First-principles data

crystal & system & functional & remark & result \\
\hline
amorphous HfO2 after Br-for-OH substitution at 0.8 nm⁻², from an initial OH coverage of 6.7 nm⁻² & 1.20 nm² cell & r2SCAN+rVV10 & one patch of a glass that a learned potential made & mean net atomic charge (Bader) before modification, surface Hf that gains 1 added Br neighbours 2.74 e; q_Hf from Bader analysis, averaged over surface Hf with 1 bonded added Br, after modification 2.69 e; mean Hf–O back-bond length before modification, for back bonds that stay intact, surface Hf bonded to 1 of the added Br 2.186 Å; mean bond distance from surface Hf carrying 1 added Br to its back-bonded O neighbours, intact bonds, after modification 2.159 Å \\
initially unpassivated copper (110) surface with bromine adsorbed to an areal density of 2.8 atoms/nm² & 0.72 nm² cell & r2SCAN+rVV10 & - & mean net atomic charge (Bader) before modification, surface Cu that gains 1 added Br neighbours 0.00 e; q_Cu from Bader analysis, averaged over surface Cu with 1 bonded added Br, after modification 0.18 e; mean d(Cu–Cu) of intact back bonds, pre-modification, surface Cu receiving 1 added Br 2.474 Å; average length of the unbroken Cu–Cu back bonds after surface modification, for surface Cu atoms with 1 added Br attached 2.512 Å \\
surface obtained from bare a-Al2O3 by exchanging 9.9 O per nm² for 2 F apiece & 1.11 nm² cell & r2SCAN+rVV10 & a rebuilt layer, which a real surface needn't reach; one patch of a glass that a learned potential made; the slab may be too thin & mean net atomic charge (Bader) before modification, surface Al that gains 2 added F neighbours 2.58 e; q_Al from Bader analysis, averaged over surface Al with 2 bonded added F, after modification 2.61 e; mean Al–O back-bond length before modification, for back bonds that stay intact, surface Al bonded to 2 of the added F 1.791 Å; mean bond distance from surface Al carrying 2 added F to its back-bonded O neighbours, intact bonds, after modification 1.827 Å \\
w-ZnO(10-10) (wurtzite) following HBr adsorption on the clean surface to θ = 8.9 nm⁻² & 1.34 nm² cell & r2SCAN+rVV10 & a rebuilt layer, which a real surface needn't reach & Bader charge before modification (mean), lifted surface Zn bonded to 4 added Br 1.24 e; mean Bader charge of lifted surface Zn bonded to 4 Br from the added atoms, after modification 1.04 e \\